First-principles data

O-precovered Ru(0001) (0.25 ML, hcp sites, 2×2), C atom (bonded to O and W; one of 3 alike) of intact adsorbed W(CO)6, 0.99 nm⁻² coverage | r2SCAN+rVV10 (remark: at best metastable, as a reacted form is lower) | bond length C-O: 1.14 Å | bond length C-W: 2.06 Å | height above the adsorbate-free surface's top heavy atom: 2.6 Å